DFT results

rev-vdW-DF2 run on Bi8Te3 (R-3m) finished: formation energy = -0.10 eV/atom